Computed values

r²SCAN+U+rVV10 predicts that Ge₂WF₈ [P1̄] has a single-crystal elastic constant C44 of 32.7 GPa, a single-crystal elastic constant C55 of 9.2 GPa, a single-crystal elastic constant C66 of 9.0 GPa, a single-crystal elastic constant C14 of 0.9 GPa, a single-crystal elastic constant C15 of 2.5 GPa and a single-crystal elastic constant C16 of -6.7 GPa.
r²SCAN+U predicts that NH5FeP3O10 [C2/c] has an energy above the ground-state hull of 0.0 meV per atom and a D_calc of 2.45 g/cm3.